Computed values

B$_{2}$CS (I-42d, tetragonal) by GW (G0W0@HSE06) -> calculated smallest direct gap 2.577 eV